crystal & symmetry & functional & calculated band gap [eV] \\
\hline
Se6 Ta1 Ti2 & No. 162 & r²SCAN+rVV10 & 0.00 \\